Crystal, Case, Method, Result
gaseous SiCl3(OPh)⁻, "doublet, anion of: trichloro(phenoxy)silane", ωB97X-D3(BJ), length of the shortest bond between central Si and ligand Cl 2.127 Å; longest Si–Cl distance from the central atom to a ligand 2.253 Å; Si–O interatomic distance 1.679 Å; minimum bond angle θ(Cl–Si–Cl) 98 °; widest angle at silicon between two Si–Cl bonds 158 °; smallest ∠(Cl–Si–O) 93 °
gaseous SiCl3(NiPr2), name: trichloro(diisopropylamino)silane, ωB97X-D3(BJ), length of the shortest bond between central Si and ligand Cl 2.033 Å; longest Si–Cl distance from the central atom to a ligand 2.045 Å; Si–N interatomic distance 1.678 Å; minimum bond angle θ(Cl–Si–Cl) 105 °; widest angle at silicon between two Si–Cl bonds 107 °; smallest ∠(Cl–Si–N) 112 °